Relaxed structures from a DFT study of the reaction Si-N-H* + Si2Cl6 → Si-N-Si(SiCl3)Cl2* + HCl (next cycle's ligand exchange; following N-H* + SiCl4 → N-SiCl3* + HCl and then N-SiCl3* + NH3 → N-SiCl2(NH2)* + HCl and then N-SiCl2(NH2)* + NH3 → N-SiCl(NH2)2* + HCl and then N-SiCl(NH2)2* + NH3 → N-Si(NH2)3* + HCl; the grafted Si is bonded to one NH of the surface; SiCl3 = trichlorosilyl) on β-Si3N4(0001) with 6.0 NH2 and 6.0 NH per nm²

They can include metastable forms, forms that only their symmetry keeps from distorting, and reference structures, such as a clean host or a free molecule. Many lattices were held, and may come from another functional. Learned potentials proposed many of the starting structures, and made any amorphous part.

A slab (5 Cl, 49 H, 72 N and 48 Si atoms), relaxed in r2SCAN+rVV10 with the first 60 atoms held:
174
Lattice="13.1581 0 0 -6.5791 11.3953 0 0 0 27.5" pbc="T T F"
H 10.907 0.976 6
H 6.859 1.361 6
H 1.971 1.461 6
H 4.328 4.775 6
H 0.28 5.159 6
H 8.55 5.26 6
H -2.251 8.573 6
H 6.859 8.958 6
H 1.971 9.058 6
H 4.546 1.866 6.36
H -0.657 2.727 6.36
H 9.268 3.005 6.359
H -2.033 5.664 6.36
H 5.922 6.525 6.36
H 2.69 6.803 6.359
H 4.546 9.463 6.36
H -0.657 10.323 6.36
H -3.89 10.602 6.359
N 8.772 0 7.197
Si 10.487 0.212 7.197
Si 7.731 1.378 7.197
Si 1.52 2.207 7.197
N -0.203 2.392 7.197
N 4.609 2.426 7.197
N 8.752 2.779 7.197
N 2.193 3.798 7.197
Si 3.908 4.011 7.197
Si 1.152 5.177 7.197
Si 8.099 6.006 7.197
N -1.97 6.225 7.197
N 6.376 6.19 7.197
N 2.173 6.577 7.197
N -4.386 7.597 7.197
Si -2.672 7.809 7.197
Si 7.731 8.975 7.197
Si 1.52 9.804 7.197
N -0.203 9.989 7.197
N 4.609 10.023 7.197
N -4.406 10.375 7.197
N 4.386 0 8.649
N 10.985 1.02 8.649
N 1.97 1.372 8.649
N 6.782 1.406 8.649
Si 5.059 1.591 8.649
Si -1.152 2.42 8.649
Si 9.251 3.586 8.649
N -2.193 3.798 8.649
N 4.406 4.818 8.649
N 0.203 5.205 8.649
N 8.549 5.171 8.649
Si -1.52 5.39 8.649
Si 5.427 6.218 8.649
Si 2.672 7.384 8.649
N 4.386 7.597 8.649
N -2.173 8.617 8.649
N 1.97 8.969 8.649
N 6.782 9.003 8.649
Si 5.059 9.188 8.649
Si -1.152 10.017 8.649
Si -3.908 11.183 8.649
Si 10.491 0.2 10.099
Si 7.737 1.385 10.103
Si 1.504 2.207 10.103
N -0.221 2.393 10.096
N 4.618 2.412 10.096
N 8.758 2.79 10.094
N 2.193 3.798 10.13
Si 3.914 3.997 10.101
Si 1.159 5.189 10.101
Si 8.086 6.011 10.1
N -1.962 6.212 10.095
N 6.36 6.19 10.094
N 2.182 6.591 10.095
N -4.385 7.599 10.128
Si -2.664 7.798 10.102
Si 7.739 8.988 10.101
Si 1.505 9.801 10.105
N -0.219 9.987 10.094
N 4.619 10.011 10.095
N -4.399 10.39 10.094
N 2.192 11.391 10.129
N 10.98 1.008 11.55
Si 9.242 3.608 11.548
N 4.385 0.001 11.644
N 1.948 1.374 11.556
N 6.798 1.412 11.556
Si 5.08 1.585 11.557
Si -1.167 2.409 11.556
N 4.411 4.8 11.555
N 0.215 5.22 11.556
N 8.536 5.184 11.554
Si -1.506 5.387 11.556
Si 5.416 6.206 11.555
Si 2.671 7.401 11.555
N 4.389 7.599 11.649
N -2.166 8.599 11.556
N 1.947 8.97 11.564
N 6.799 9.012 11.554
Si 5.081 9.186 11.554
Si -1.164 10.007 11.554
Si -3.912 11.198 11.556
N 10.961 3.8 11.652
N -0.162 2.425 12.939
N 4.571 2.449 12.94
N 8.718 2.741 12.924
N 6.419 6.217 12.94
N -2.017 6.252 12.938
N 2.195 6.506 12.938
N -0.16 10.026 12.933
N 4.577 10.066 12.928
N -4.405 10.323 12.936
Si 10.466 0.228 13.012
Si 7.71 1.364 13.033
Si 1.534 2.201 13.022
Si 3.897 4.014 13.014
Si 1.147 5.152 13.015
Si 8.113 6.011 13.018
Si -2.682 7.826 13.02
Si 7.724 8.962 13.022
Si 1.533 9.813 13.029
N 8.768 0.005 13.175
N 2.193 3.79 13.175
N -4.384 7.596 13.18
H 4.167 1.815 13.63
H -0.483 3.125 13.61
H -2.412 5.616 13.63
H 2.985 6.394 13.579
H 6.086 6.907 13.616
H -3.658 10.294 13.631
H -0.51 10.698 13.617
H 9.326 2.933 13.71
H 4.278 9.44 13.672
H 1.862 7.921 14.258
N 2.089 1.372 14.432
N 4.325 4.929 14.418
N 0.144 5.091 14.422
N 8.642 5.174 14.446
N -2.227 8.721 14.426
N 1.986 8.921 14.429
N 6.727 8.881 14.424
N 10.988 0.946 14.498
N 6.763 1.293 14.456
H 11.937 1.303 14.5
H 5.304 5.159 14.53
H 1.758 0.427 14.578
H -0.503 5.856 14.559
H -1.239 8.897 14.55
H 6.104 9.648 14.637
H 6.083 2.001 14.68
H 8.157 4.313 14.662
H 10.374 1.599 14.967
H 7.152 0.809 15.258
H 2.016 1.913 15.285
H 3.935 4.574 15.282
H 0.645 4.881 15.276
H 8.644 5.773 15.264
H -2.663 8.409 15.285
H 7.201 8.568 15.262
H 4.093 10.911 15.659
Si 2.315 9.326 16.047
N 3.842 10.107 16.271
H 0.126 10.144 16.527
H 2.975 7.102 16.651
N 1.101 10.382 16.651
Cl 5.714 6.582 16.99
N 2.492 7.911 17.021
Cl 6.445 11.108 17.419
H 1.247 10.828 17.547
H 1.752 7.628 17.646
Si 4.712 10.022 17.704
Si 5.395 7.93 18.513
Cl 3.739 10.859 19.327
Cl 7.203 8.165 19.45
Cl 4.145 7.077 19.881

A slab (5 Cl, 49 H, 72 N and 48 Si atoms), relaxed in r2SCAN+rVV10 with the first 60 atoms held:
174
Lattice="13.1581 0 0 -6.5791 11.3953 0 0 0 27.5" pbc="T T F"
H 10.907 0.976 6
H 6.859 1.361 6
H 1.971 1.461 6
H 4.328 4.775 6
H 0.28 5.159 6
H 8.55 5.26 6
H -2.251 8.573 6
H 6.859 8.958 6
H 1.971 9.058 6
H 4.546 1.866 6.36
H -0.657 2.727 6.36
H 9.268 3.005 6.359
H -2.033 5.664 6.36
H 5.922 6.525 6.36
H 2.69 6.803 6.359
H 4.546 9.463 6.36
H -0.657 10.323 6.36
H -3.89 10.602 6.359
N 8.772 0 7.197
Si 10.487 0.212 7.197
Si 7.731 1.378 7.197
Si 1.52 2.207 7.197
N -0.203 2.392 7.197
N 4.609 2.426 7.197
N 8.752 2.779 7.197
N 2.193 3.798 7.197
Si 3.908 4.011 7.197
Si 1.152 5.177 7.197
Si 8.099 6.006 7.197
N -1.97 6.225 7.197
N 6.376 6.19 7.197
N 2.173 6.577 7.197
N -4.386 7.597 7.197
Si -2.672 7.809 7.197
Si 7.731 8.975 7.197
Si 1.52 9.804 7.197
N -0.203 9.989 7.197
N 4.609 10.023 7.197
N -4.406 10.375 7.197
N 4.386 0 8.649
N 10.985 1.02 8.649
N 1.97 1.372 8.649
N 6.782 1.406 8.649
Si 5.059 1.591 8.649
Si -1.152 2.42 8.649
Si 9.251 3.586 8.649
N -2.193 3.798 8.649
N 4.406 4.818 8.649
N 0.203 5.205 8.649
N 8.549 5.171 8.649
Si -1.52 5.39 8.649
Si 5.427 6.218 8.649
Si 2.672 7.384 8.649
N 4.386 7.597 8.649
N -2.173 8.617 8.649
N 1.97 8.969 8.649
N 6.782 9.003 8.649
Si 5.059 9.188 8.649
Si -1.152 10.017 8.649
Si -3.908 11.183 8.649
Si 10.492 0.2 10.099
Si 7.736 1.386 10.102
Si 1.505 2.208 10.103
N -0.22 2.393 10.095
N 4.616 2.412 10.094
N 8.76 2.789 10.097
N 2.193 3.799 10.13
Si 3.914 3.997 10.101
Si 1.16 5.189 10.101
Si 8.087 6.011 10.099
N -1.961 6.213 10.095
N 6.362 6.188 10.093
N 2.182 6.591 10.094
N -4.385 7.6 10.126
Si -2.664 7.799 10.103
Si 7.739 8.988 10.1
Si 1.505 9.802 10.105
N -0.219 9.988 10.093
N 4.618 10.01 10.094
N -4.401 10.391 10.094
N 2.193 11.393 10.131
Si 9.248 3.609 11.549
N 4.381 0 11.644
N 10.987 1.004 11.552
N 1.948 1.376 11.557
N 6.793 1.414 11.555
Si 5.073 1.585 11.555
Si -1.165 2.41 11.557
N 4.414 4.797 11.556
N 0.218 5.222 11.556
N 8.542 5.184 11.551
Si -1.501 5.391 11.557
Si 5.419 6.202 11.555
Si 2.672 7.402 11.554
N 4.39 7.594 11.645
N -2.168 8.6 11.557
N 1.95 8.973 11.563
N 6.797 9.013 11.553
Si 5.079 9.181 11.551
Si -1.166 10.007 11.553
Si -3.917 11.199 11.557
N -2.192 3.803 11.651
N -0.158 2.43 12.939
N 4.561 2.445 12.941
N 8.728 2.739 12.925
N 6.426 6.21 12.936
N -2.006 6.259 12.939
N 2.197 6.513 12.938
N -0.159 10.029 12.927
N 4.562 10.048 12.928
N -4.412 10.323 12.939
Si 10.47 0.219 13.011
Si 7.713 1.366 13.023
Si 1.537 2.209 13.022
Si 3.9 4.02 13.018
Si 1.149 5.16 13.017
Si 8.121 6.012 13.014
Si -2.672 7.832 13.029
Si 7.723 8.957 13.018
Si 1.531 9.815 13.028
N 8.769 0.012 13.177
N 2.195 3.797 13.177
N -4.379 7.598 13.174
H 4.128 1.815 13.618
H -0.487 3.115 13.623
H -2.378 5.623 13.643
H 2.979 6.414 13.59
H 6.089 6.894 13.616
H 4.192 9.412 13.633
H -3.654 10.283 13.623
H -0.532 10.664 13.631
H 9.29 2.977 13.732
H 1.862 7.944 14.266
H 12.012 1.194 14.441
N 6.735 1.322 14.448
N 2.094 1.378 14.428
N 4.333 4.931 14.42
N 0.152 5.104 14.428
N 8.655 5.177 14.441
N -2.257 8.724 14.443
N 2.006 8.943 14.433
N 6.718 8.865 14.419
N 11.038 0.908 14.499
H 6.04 2.055 14.526
H 1.775 0.427 14.558
H 5.309 5.154 14.56
H -0.48 5.88 14.575
H 6.082 9.629 14.605
H 8.148 4.34 14.699
H -1.292 8.894 14.698
H 10.515 1.689 14.88
H 8.736 5.786 15.246
H 7.286 1.26 15.298
H 1.994 1.906 15.286
H 3.89 4.631 15.278
H 0.665 4.89 15.275
H -2.8 8.497 15.266
H 7.202 8.594 15.265
H 3.665 10.784 15.628
H -0.119 10.673 15.836
Si 1.841 9.339 16.092
N 0.26 9.932 16.415
N 3.134 10.459 16.447
Cl -0.684 2.719 16.941
N 2.026 8.023 17.154
Cl -6.295 10.965 17.215
Cl 8.83 1.982 17.313
H 1.293 7.349 17.304
H 0.002 10.085 17.381
H 2.929 7.692 17.451
Si 9.884 0.214 17.652
Si 12.104 0.952 17.918
Cl 2.631 10.894 19.441
Cl -0.657 1.265 19.895
